* F₂ on GaN(0001) with 75% of top Ga sites capped by NH₂ and 25% by NH₃, molecularly adsorbed at 0.95 per nm²: RPBE-D3//r2SCAN+rVV10 (remark: not checked against measurements; the slab has an unscreened polarization field; at best metastable, as a reacted form is lower in r2SCAN+rVV10) Ead (negative values indicate attraction to the surface) -0.13 eV
* adsorbed Al(CH₃)₃ on Me-amd-precovered (3.1 nm⁻²) Ru(0001), 1.59 nm² cell, Me-amd: N,N'-dimethylacetamidinate: r2SCAN+rVV10//rev-vdW-DF2 (remark: the same calculation in rev-vdW-DF2 missed its lab check on clean surfaces; a pose with a barely broken bond is lower; an adsorbed state may be short-lived; it may split as it lands) adsorption energy, with more negative values meaning stronger binding -0.57 eV
* SiCl₂ on Si-terminated Mo₃Si(110) with 11.8 O atoms per nm² preadsorbed, supercell area of 1.35 nm²: optB88-vdW//rev-vdW-DF2 (remark: the same calculation in rev-vdW-DF2 missed its lab check on clean surfaces; the surface itself rearranges; the layer rearranges into a higher form than its reference, and a lower one may exist; the layer has a lower arrangement that the search missed) adsorption energy, with more negative values meaning stronger binding -1.85 eV, coverage-induced change in adsorption energy from the clean surface (positive if weaker) 0.48 eV
* pyridine adsorbed on fluorinated α-Al2O3(1-102), with 8.2 terminal F and 8.2 bridging F per nm², coverage 0.82 per nm², intact: HSE06-D3//r2SCAN+rVV10 (remark: not checked against measurements; the surface is metastable, as it has a lower form; a bond of the surface opens) Ead (negative values indicate attraction to the surface) -2.53 eV
* CH3 adsorbed on Ir(211) precovered with 1.6 hfac per nm², 1.82 nm² cell, hfac: hexafluoroacetylacetonate: RPBE//rev-vdW-DF2 (remark: the same calculation in rev-vdW-DF2 missed its lab check on clean surfaces) adsorption energy, with more negative values meaning stronger binding -2.16 eV
* MoOCl₄ on the fully Si–H terminated Si(111) surface, molecularly adsorbed at 0.87 per nm²: rev-vdW-DF2//r2SCAN+rVV10 (remark: not checked against measurements; the gap nearly closes, so it's sensitive to the cell and method) Ead (negative values indicate attraction to the surface) -0.62 eV
* SiH(CH₃)₃ adsorbed on Si-precovered Mo(110) with 10.7 Si atoms per nm², supercell area of 1.12 nm²: optB88-vdW//rev-vdW-DF2 (remark: the same calculation in rev-vdW-DF2 missed its lab check on clean surfaces) adsorption energy, with more negative values meaning stronger binding -0.57 eV
* IrCl(CO)3 adsorbed on Al/Ir-terminated IrAl(110) precovered with 2.0 CH3CH(CH2)CH3 per nm², 1.02 nm² cell: r2SCAN+rVV10//rev-vdW-DF2 (remark: the same calculation in rev-vdW-DF2 missed its lab check on clean surfaces; a bond is so stretched that an adsorbate may be little more than its pieces; an adsorbed state may be short-lived; it may split as it lands) adsorption energy, with more negative values meaning stronger binding -4.05 eV
* HNMe2 adsorbed on 4H-SiC(000-1), with one H on each top C atom, molecularly adsorbed at 1.02 per nm²: r2SCAN+rVV10 in VASP (remark: not checked against measurements) Ead (negative values indicate attraction to the surface) -0.32 eV
* Al(CH3CH(CH2)CH3)3 adsorbed on Al-terminated RuAl(100) precovered with 1.2 dmbd per nm², 1.61 nm² cell, dmbd: 2,3-dimethylbutadiene: rev-vdW-DF2 (remark: this method missed its lab check on clean surfaces) adsorption energy, with more negative values meaning stronger binding -1.09 eV
* Rh(acac)(CO)2 adsorbed on Rh(211) precovered with 7.3 CO per nm², 1.78 nm² cell, acac: acetylacetonate: RPBE//rev-vdW-DF2 (remark: the same calculation in rev-vdW-DF2 missed its lab check on clean surfaces) adsorption energy, with more negative values meaning stronger binding 1.51 eV
* H₂ precursor or reactant on an unpassivated monoclinic HfO₂(001) surface, molecularly adsorbed at 0.95 per nm²: r2SCAN+rVV10 (remark: the surface is metastable, as it has a lower form) Ead (negative values indicate attraction to the surface) -0.27 eV
* Ni(PF3)4 adsorbed on Al-terminated NiAl(100): RPBE//rev-vdW-DF2 (remark: the same calculation in rev-vdW-DF2 missed its lab check; some starts fell apart, so it may be short-lived) adsorption energy, with more negative values meaning stronger binding 0.18 eV, energy of formation from Ni(s), HF(g), PH₃(g) and H₂(g) -5.33 eV
* Hf(NMe2)4 adsorbed on fluorinated hexagonal La2O3(0001), with 15.0 F per nm², molecularly adsorbed at 0.83 per nm²: r2SCAN+rVV10 (remark: not checked against measurements; one of several forms of this termination; the surface is metastable, as it has a lower form) Ead (negative values indicate attraction to the surface) -1.98 eV
* Hf(NMe2)4 adsorbed on bare zinc-blende ZnS(110), coverage 0.82 per nm², intact: HSE06-D3//r2SCAN+rVV10 (remark: the same calculation in r2SCAN+rVV10 missed its lab check) Ead (negative values indicate attraction to the surface) -2.15 eV
* octafluorocyclobutane adsorbed on fluorinated wurtzite ZnO(10-10), with 11.9 F per nm², molecularly adsorbed at 0.75 per nm²: r2SCAN+rVV10 (remark: not checked against measurements; the surface is metastable, as it has a lower form) Ead (negative values indicate attraction to the surface) -0.58 eV
* XeF₂ + clean bixbyite Y₂O₃(111) system, molecularly adsorbed at 0.52 per nm²: HSE06-D3//r2SCAN+rVV10 (remark: not checked against measurements; at best metastable, as a reacted form is lower in r2SCAN+rVV10) Ead (negative values indicate attraction to the surface) -0.48 eV
* AlCl_ad on the RhAl(110) facet terminated by both Al and Rh and already bearing Cl adatoms at an areal density of 5.9 nm⁻², supercell area of 1.01 nm²: rev-vdW-DF2 (remark: this method missed its lab check on clean surfaces; an adsorbed state may be short-lived) adsorption energy, with more negative values meaning stronger binding -2.47 eV, coverage-induced change in adsorption energy from the clean surface (positive if weaker) 0.56 eV
* CO on the clean rutile GeO₂(110) surface, molecularly adsorbed at 0.93 per nm²: rev-vdW-DF2//r2SCAN+rVV10 (remark: depends on the slab's thickness) Ead (negative values indicate attraction to the surface) -0.49 eV
* AlCl3 adsorbed on Al-terminated γ-TiAl(110) precovered with 4.4 N(CH3)2 per nm², supercell area of 1.37 nm²: r2SCAN+rVV10//rev-vdW-DF2 (remark: the same calculation in rev-vdW-DF2 missed its lab check on clean surfaces; the surface itself rearranges; the layer rearranges into a higher form than its reference, and a lower one may exist; the slab's lower magnetic state isn't used) adsorption energy, with more negative values meaning stronger binding -1.11 eV
* ScI3 adsorbed on Al/Sc-terminated Al3Sc(111) precovered with 5.2 C2H5 per nm², 1.16 nm² cell: r2SCAN+rVV10//rev-vdW-DF2 (remark: the same calculation in rev-vdW-DF2 missed its lab check on clean surfaces) adsorption energy, with more negative values meaning stronger binding -1.48 eV
* CH3CH(CH3)NH2 adsorbed on Al/Cu-terminated η2-CuAl(001) (axes b < c < a): optB88-vdW//rev-vdW-DF2 (remark: the same calculation in rev-vdW-DF2 missed its lab check) adsorption energy, with more negative values meaning stronger binding -1.49 eV, formation energy E_f with respect to gaseous CH₄, NH₃ and H₂ 0.59 eV
* ZrCp(NMe2)3 adsorbed on fluorinated β-Ga2O3(010), with 2.9 terminal F and 8.7 bridging F per nm², coverage 0.73 per nm², intact: rev-vdW-DF2//r2SCAN+rVV10 (remark: not checked against measurements; the surface is metastable, as it has a lower form; a bond of the surface opens) Ead (negative values indicate attraction to the surface) -2.86 eV
* GaMe3 adsorbed on bare anatase TiO2(001), molecularly adsorbed at 0.78 per nm²: rev-vdW-DF2//r2SCAN+rVV10 (remark: not checked against measurements; partly dissociated, with a bond stretched by over 18%; the real surface's reconstruction is left out; the surface is metastable, as it has a lower form; a bond of the surface opens) Ead (negative values indicate attraction to the surface) -1.45 eV
* Si₃H₈/C54-TiSi₂(111) (Si termination, CH₃CH(CH₃)O precoverage 4.4 nm⁻²), supercell area of 1.36 nm²: r2SCAN+rVV10//rev-vdW-DF2 (remark: the same calculation in rev-vdW-DF2 missed its lab check on clean surfaces; the surface itself rearranges; the layer rearranges into a lower form than its reference; an adsorbed state may be short-lived; it may split as it lands; the search may have missed a lower arrangement of the layer) adsorption energy, with more negative values meaning stronger binding -0.32 eV
* SiMe3(NMe2) adsorbed on α-quartz SiO2(0001) with 9.7 F per nm², molecularly adsorbed at 0.70 per nm²: RPBE-D3//r2SCAN+rVV10 (remark: not checked against measurements) Ead (negative values indicate attraction to the surface) -0.10 eV
* Al(NMe2)3 adsorbed on bare monoclinic ZrO2(-111), molecularly adsorbed at 0.75 per nm²: r2SCAN+rVV10 (remark: not checked against measurements; counts from the monomer, though the vapour can be largely dimers) Ead (negative values indicate attraction to the surface) -4.02 eV
* MoF6 adsorbed on bare Cu(100), coverage 0.99 per nm², intact: rev-vdW-DF2 (remark: the same calculation in r2SCAN+rVV10 missed its lab check) Ead (negative values indicate attraction to the surface) -1.20 eV
* BCl3 adsorbed on bare InAs(110), coverage 0.64 per nm², intact: RPBE-D3//r2SCAN+rVV10 (remark: the same calculation in r2SCAN+rVV10 missed its lab check) Ead (negative values indicate attraction to the surface) -0.92 eV
* CHF₃ on fluorinated r-SnO₂(110) with terminal and bridging F densities of 4.7 and 4.7 nm⁻², molecularly adsorbed at 0.78 per nm²: r2SCAN+rVV10 (remark: not checked against measurements; depends on the slab's thickness) Ead (negative values indicate attraction to the surface) -0.35 eV
* Al(iPr-amd)(CH3)2 adsorbed on Al/Cu-terminated θ-CuAl2(101), iPr-amd: N,N'-diisopropylacetamidinate: rev-vdW-DF2 (remark: this method missed its lab check) adsorption energy, with more negative values meaning stronger binding -0.99 eV, energy of formation from Al(s), CH₄(g), NH₃(g) and H₂(g) 5.68 eV
* SiH₄ adsorbed on Si-terminated IrSi(011) (b < a < c) precovered with 5.7 F nm⁻², supercell area of 1.57 nm²: rev-vdW-DF2 (remark: this method missed its lab check on clean surfaces; the surface itself rearranges; an adsorbed state may be short-lived; it may split as it lands; the layer has a lower arrangement that the search missed) adsorption energy, with more negative values meaning stronger binding -0.53 eV